{"compound": "amorphous In-Zn oxide (In:Zn = 2:1)", "system": "O atom (neighbours In at 2.02 Å (which has 5 O), In at 2.11 Å (6 O), In at 2.12 Å (6 O); 2.58 Å from the defect) at interstitial H (charge -1; as H on metal; nearest metals In at 1.8 Å, In at 2.1 Å, In at 2.4 Å, Zn at 3.0 Å and Zn at 3.1 Å)", "method": "LAK ΔSCF on r2SCAN geometries", "remark": "not checked against measurements; a learned potential made the glass; usually not the lowest form at this charge; without the cell's charged background, about 0.2 eV higher per unit of positive charge", "O 1s binding energy relative to the average for oxygen in the defect-free film [eV]": -1.11}
{"compound": "an adlayer of atomic F on Al/Cu-terminated η2-CuAl(001) (axes b < c < a)", "system": "1.23 nm² cell", "method": "rev-vdW-DF2", "remark": "not checked against measurements; the surface itself rearranges", "ΔE_f per adsorbate at 6.5 nm^-2 vs. F2(g), mean [eV]": -4.41}
{"compound": "near-interface H-decorated C_Si defect in the polar-face SiO2/4H-SiC stack", "system": "interface 2 (SiO2 on the carbon face, (000-1), of 4H-SiC), 1.4 Å into the 4H-SiC", "method": "r²SCAN", "remark": "one site in one model; not checked against measurements", "dissociation energy to interstitial H 7.0 Å inside the 4H-SiC, Fermi level at the middle of the 4H-SiC band gap [eV]": 1.77, "binding energy (positive if bound) relative to interstitial H 7.0 Å into the 4H-SiC, Fermi level at the CBM of 4H-SiC [eV]": 0.94}
{"compound": "Ga-Zn-O in the amorphous phase (Ga:Zn at. ratio 1:2)", "system": "O atom (neighbours Ga at 1.84 Å (which has 4 O), Zn at 1.92 Å (3 O), Zn at 1.93 Å (4 O); 2.74 Å from the defect) at an O vacancy with one H 2.1 Å away (charge 0; as H on metal; the missing O was bonded to 1 Ga and 3 Zn; the metals nearest to the vacant site are Ga at 1.7 Å, Zn at 2.1 Å, Zn at 2.4 Å, Zn at 2.4 Å and Zn at 3.3 Å)", "method": "LAK on r2SCAN geometries", "remark": "not checked against measurements; a learned potential made the glass; it may ionize in a larger cell; this form is never the stable one in HSE06", "¹⁷O a_iso [MHz]": -116, "¹⁷O hyperfine tensor eigenvalue closest to zero [MHz]": -107, "principal value of A(¹⁷O) with the second-largest magnitude [MHz]": -108, "¹⁷O hyperfine tensor eigenvalue of greatest magnitude [MHz]": -133}
{"compound": "Ga-Zn-O in the amorphous phase (Ga:Zn at. ratio 1:1)", "system": "O atom (bonded to 1 Ga and 2 Zn at 1.82 to 1.94 Å) (the lower in coupling of 2 such), pristine, quenched model 5", "method": "LAK on r2SCAN geometries", "remark": "such values missed their lab check; a learned potential made the glass", "NQCC C_Q for ¹⁷O [MHz]": 4.63}
{"compound": "clean NiO(100) surface", "system": "etch step SOCl2(g) → Cl (on 1 Ni) + SOCl (on 2 Ni and 1 O), with the surface's Ni-O parted (SOCl2 breaking its S-Cl bond), surface area of 1.38 nm² per cell", "method": "r2SCAN+rVV10", "remark": "no Hubbard U; the saddle covers only a later part of the step; the saddle may be that of another motion", "ΔZPE‡ (separated reactants → TS) [eV]": 0.02}
{"compound": "corundum (Al2O3)", "system": "N_O–Zn_Al pair, charge +1, spin 1/2, about C1 symmetry, nucleus: Al with 6 O at 1.83 to 1.99 Å, 2.87 Å from the atom with the most spin", "method": "PBEsol on HSE06 geometries", "remark": "this charge is never the stable one; the isotropic part lacks core polarization", "²⁷Al isotropic hyperfine coupling constant [MHz]": 15.0, "²⁷Al anisotropic hyperfine constant b (A∥ = a + 2b) [MHz]": 2.04}
{"compound": "CHNH–H bond-breaking step CHNH2* → CHNH* + H* on Al-terminated D023-ZrAl3(110)", "method": "rev-vdW-DF2", "remark": "not checked against measurements", "ΔE_rxn (species adsorbed separately) [eV]": -0.57}
{"compound": "the third intermediate in the aqueous cleavage of the Si-O bond of Si(OH)3-OGa(OH)2(H2O) (a cluster model of a silicate of Ga) by HF with H3O⁺", "system": "3 further explicit waters, etchant at 1 mol/L, its parts already together, associative path; at this point: adduct", "method": "ωB97M-V/SMD//B3LYP-D4", "Si(central)–O(leaving) Wiberg index": 0.60}
{"compound": "reaction NiCp(NO)(g) + 2 SiH4(g) → NiSi2(s) + CpH(g) + 7/2 H2(g) + NO(g)", "method": "CCSD(T) with measured sublimation enthalpies and rev-vdW-DF2's formation energy of the solid", "ΔH_r at 298 K [eV]": -0.80}
{"compound": "β-Si3N4(0001) surface terminated with 6.0 NH2 and 6.0 NH per nm²", "system": "band of the C-O stretch of CO bonded to Ru (the higher in wavenumber of 2 such; one mode per cell) at the reacting site after the step Ru(chd)(CO)3 → Ru(chd)(CO)2* + CO (chd = 1,3-cyclohexadiene), in-plane cell area of 1.5 nm²", "method": "GGA-PBEsol", "remark": "the product may have lower forms", "average bond length for the stretching mode [Å]": 1.169}
{"compound": "amorphous 10:1:1 indium-gallium-zinc oxide", "system": "Zn atom (bonded to 4 O at 1.92 to 2.02 Å), pristine, quenched model 6", "method": "r2SCAN with semicore states", "remark": "such values missed their lab check; a learned potential made the glass", "⁶⁷Zn NMR quadrupolar coupling parameter C_Q [MHz]": -18.4}
{"compound": "gas-phase ligand exchange NiH(tmeda)Cl + BH3 → NiH2(tmeda) + BH2Cl", "system": "tmeda: tetramethylethylenediamine", "method": "ωB97M-V//ωB97X-D3(BJ)", "remark": "not checked against measurements; the saddle lies below the separated products; a ground state's spin is unsure", "enthalpy of the singlet transition state relative to the separated reactants at 298 K [kJ mol⁻¹]": 14.2}
{"compound": "Si-doped polar orthorhombic (Pca2_1) Hf0.5Zr0.5O2 with Si on 6.25% of the cation sites and uncompensated vacancies on 1.56% of the O sites", "system": "unstressed, one Hf15Zr15Si2O63 SQS, uniform polarization inversion, SA-type oxygen displacement across the cation planes, Pbcm structure on the path", "method": "r²SCAN", "remark": "not checked against measurements", "switching barrier E_b [meV per formula unit]": 197.5, "energy of the polarization-reversed state with respect to the starting state, for a fixed dopant arrangement [meV per formula unit]": 1.2, "½ΔP on switching, c-axis component [μC cm⁻²]": 85.2}
{"compound": "O vacancy with added 2 H near the interface of SiO2 on Si(001) (model 3)", "system": "z = 0.4 Å into amorphous SiO2, with z = 0 at interface 1", "method": "HSE", "remark": "one site in one model", "total spin magnetic moment (q = 0) [μB]": 0.00}
{"compound": "Co atom dissolved interstitially in amorphous Y2O3", "system": "q = 0, average of the lowest-energy sites of the cells", "method": "r2SCAN+rVV10 on r2SCAN geometries", "remark": "not checked against measurements; a learned potential made the glass; the glass settled further in some cells", "E_sol vs. bulk Co [eV]": 1.66, "formation energy with μ_Co set to the energy of an isolated Co atom [eV]": -3.23}
{"compound": "diamond-cubic Ge", "space_group": "Fd-3m", "system": "Rh on Ge's site", "method": "DD-RSH-CAM", "remark": "an unsure finite-size correction; unreliable, as a larger cell changes the relaxation energy greatly; this method missed its lab check on levels", "reorganization energy for electron capture by the q = 0 defect [eV]": 0.29}
{"compound": "bare Pt(111)", "system": "N atom (in N2; bonded to N, and to Pt of the surface) of reacted N2O (split into N2 (on Pt) and O (on Pt)), coverage 0.94 per nm²", "method": "r2SCAN on r2SCAN+rVV10 geometries", "remark": "other products may be lower", "Bader effective charge of nitrogen in the ground state [e]": -0.46, "Bader charge on N in the core-hole state, including the charge of the hole [e]": -0.72, "ΔN_Bader of the adsorbate (core-hole state minus ground state, overestimates charge transfer)": 0.91}
{"compound": "wurtzite GaN", "space_group": "P63mc", "system": "P on N's site next to interstitial H, net spin 1 μB at charge 0 and 0 μB at charge -1, in a metastable form at charge 0", "method": "HSE", "remark": "one charge is never the lowest (negative U); the carrier moves to other atoms on the way, and a lower barrier may exist; such barriers missed their lab check, and real ones can be far lower", "classical hole capture barrier at charge -1 from the configuration coordinate diagram [eV]": 1.28, "hole capture barrier from Marcus theory (initial charge state -1) [eV]": 0.29}
{"compound": "Hf-O bond breaking by HF(aq) in HfO2 modeled as a HfF3-OHf(OH)3 cluster", "system": "3 additional explicit H₂O, etchant at 1 mol L⁻¹, path starting with binding of the new group at the metal center", "method": "r2SCAN-D4/SMD//B3LYP-D4", "remark": "this method missed its lab check; the change with temperature is unreliable; the metal has fewer neighbors than in many solids, so may react far more easily than its film; the metal may hold too few waters; ωB97M-V's barriers on metals are below measured ones; forms with a further bridge, which can be much lower, were left out", "log10 of the reaction rate per bond in 1/s from the Eyring equation at 80 °C with 1 M etchant": 4.0}
{"compound": "cubic GaAs", "system": "Sn_Ga–Va_As pair, charge +1, spin 1/2, about Cs symmetry, nucleus: As with 4 Ga at 2.44 to 2.48 Å, 2.48 Å from the atom with the most spin, mean of 2 alike", "method": "HSE", "remark": "this charge is never the stable one; the isotropic part lacks core polarization; in a test radical the isotropic part was over 25% off the all-electron value", "⁷⁵As A-tensor principal value closest to zero [MHz]": 99.9, "⁷⁵As A-tensor principal value (second largest in magnitude) [MHz]": 104, "arsenic-75 hyperfine tensor eigenvalue with the largest absolute value [MHz]": 153}
{"compound": "rhombohedral LaAlO3", "space_group": "R-3c", "system": "F on O's site next to interstitial H, charge 0, C1 symmetry, atom: the defect's F, with 1 Al, 1 H and 2 La as neighbours", "method": "r²SCAN", "Einstein wavenumber ν̃_E in the stiffest direction with the remaining atoms held fixed [cm-1]": 444, "Einstein-oscillator wavenumber ν̃_E for one atom vibrating along its second-stiffest axis in an otherwise rigid lattice [cm-1]": 401, "Einstein wavenumber along the softest principal axis (all other atoms fixed) [cm-1]": 323}
{"compound": "amorphous InGaZnO4 with a low mass density of 5.24 g cm⁻³", "system": "hydroxyl's O at interstitial H (charge -1; with two electrons trapped on metals)", "method": "r2SCAN ΔSCF", "remark": "a learned potential made the glass; without the cell's charged background, about 0.2 eV higher per unit of positive charge; some sites may ionize in a larger cell; some sites aren't minima in HSE06; most sites include a lasting rearrangement of the glass; most sites are probably less stable than at charge +1", "O 1s core-level binding energy shift relative to the O average in the defect-free film, averaged over the 7 sites bonded to 1 In and 1 Zn [eV]": 0.78, "O 1s core-level binding energy shift relative to the O average in the defect-free film, averaged over the 4 sites bonded to 1 In and 2 Zn [eV]": 1.25}
{"compound": "F-Si(100)(2×1) with one Si-F bond on each dimer atom", "system": "one impact of a neutral 5 eV F atom, impinging along the normal, aimed 0.1 Å from the highest Si, with the line 0.59 Å from an F atom 1.5 Å over the top and 0.10 Å from an Si atom in the top level, surface at 0 K, depths below the host's highest atom (above it negative)", "method": "r2SCAN molecular dynamics", "remark": "one trajectory, not a mean", "projectile depth after 80.2 fs [Å]": -1.10, "projectile depth after 101.6 fs [Å]": -0.52, "projectile depth after 169.9 fs [Å]": -0.55, "projectile depth after 264 fs [Å]": -1.76, "projectile depth after 276.6 fs [Å]": -1.59, "projectile depth after 349.1 fs [Å]": -1.59}
{"compound": "gas-phase abstraction Pt(CH3)3Cp + NH2 → Pt(CH2)(CH3)2Cp + NH3", "method": "PBE0-D3(BJ)//ωB97X-D3(BJ)", "remark": "the same calculation in ωB97M-V missed its lab check on transition metals' reaction enthalpies", "Δ_rH(298 K) [kJ mol⁻¹]": -32.1}
{"compound": "the gas-phase protolysis Ti(OH)3Br + H2O → Ti(OH)4 + HBr", "method": "transition-state theory with Eckart tunneling on PBE0-D3(BJ)//ωB97X-D3(BJ)", "remark": "the same calculation in ωB97M-V missed its lab check on rates", "log10 of the bimolecular rate constant in cm³/(molecule·s) at 100 °C (high-pressure limit)": -15.8, "log10 of the bimolecular rate constant in cm³/(molecule·s) at 200 °C (high-pressure limit)": -15.3, "log10 of the bimolecular rate constant in cm³/(molecule·s) at 300 °C (high-pressure limit)": -15.0, "log10 of the bimolecular rate constant in cm³/(molecule·s) at 400 °C (high-pressure limit)": -14.8}
{"compound": "wurtzite AlN", "space_group": "P63mc", "system": "Li on Al's site next to Y on Al's site, charge -1, spin 1/2, about Cs symmetry, nucleus: Li with 4 N at 1.95 to 2.18 Å, part of the defect, 2.18 Å from the atom with the most spin", "method": "PBEsol on HSE06 geometries", "a_iso(⁷Li) [MHz]": 0.82, "⁷Li dipolar hyperfine coupling T (A∥ = a_iso + 2T) [MHz]": 1.45, "e²qQ/h for ⁷Li [MHz]": -0.27, "N↑ − N↓ in the atom's Voronoi cell [electrons]": 0.015}
{"compound": "reaction Ru(chd)(CO)3* → Ru(cyclo[CH2CHCHCHCHCH])(CO)3* + H* on Al-terminated RuAl(100) precovered with 16.1 H per nm²", "system": "1.61 nm² cell, chd: 1,3-cyclohexadiene", "method": "RPBE//rev-vdW-DF2", "remark": "any barrier to entering the layer is left out", "transition-state energy relative to the gas-phase reactant [eV]": 1.10}
{"compound": "Zn(C2H5)2* → Zn(C2H5)* + C2H5* step on acac-precovered Mo(110) (2.3 acac nm⁻²)", "system": "1.75 nm² cell, acac: acetylacetonate", "method": "optB88-vdW//rev-vdW-DF2", "remark": "the same calculation in rev-vdW-DF2 missed its lab check on clean surfaces' barriers; the layer has a lower arrangement that the search missed; the clean surface's cell may differ in width", "E_TS(covered) − E_TS(clean), both relative to the gas phase [eV]": 0.60}
{"compound": "bare Co(0001)", "system": "adsorbed product of the step MoCl3* → MoCl2* + Cl* (earlier: MoCl5 dissociates at its bond to Cl, then the fragment gives Cl to the face), coverage 1.19 per nm²", "method": "r2SCAN on r2SCAN+rVV10 geometries", "remark": "the product may have lower forms", "work function after adsorption [eV]": 4.92}
{"compound": "aqueous Zr-O scission with OH⁻ as the etching species (Zr(OH)3-OZr(OH)3 cluster for ZrO2)", "system": "1 M etchant, +4 explicit H2O, hydrolytic cleavage", "method": "ωB97M-V/SMD//B3LYP-D4", "remark": "this method missed its lab check; the change with temperature is unreliable; the metal has fewer neighbors than in many solids, so may react far more easily than its film; the metal may hold too few waters; ωB97M-V's barriers on metals are below measured ones; forms with a further bridge, which can be much lower, were left out", "Gibbs energy of activation at 80 °C taken as the largest increase from the reactants or any preceding minimum [kJ mol⁻¹]": 46.1, "log10 of the reaction rate per bond in 1/s from the Eyring equation at 80 °C with 1 M etchant": 6.1}
{"compound": "reaction of Si(OH)3-H with aqueous H3O⁺ that breaks the Si-H bond by acid hydrolysis", "system": "3 extra explicit H2O, [etchant] = 1 M, associative pathway", "method": "r2SCAN-D4/SMD//B3LYP-D4", "remark": "this method missed its lab check; in ωB97M-V/SMD it lies below a neighboring minimum, so is no barrier from that side; probably too high, as the hydronium must stay beside the bond", "ΔG_TS1 referenced to the separate reactants (Si–O bond making and H transfer, T = 25 °C) [kJ mol⁻¹]": 55.7}